Simulation summary

Compound, Space group, Theory, Elastic shear modulus [GPa], Young modulus [GPa], Poisson's ratio (μ), Theoretical density [g/cm^3], Bulk modulus [GPa], A^U
rhombohedral Mn₆Fe₇, R-3m, r²SCAN, 83.2, 202, 0.21, 7.17, 117, 0.28
orthorhombic LaSc₂O₄, Cmcm, r²SCAN, 88.0, 225, 0.28, 5.46, 171, 0.10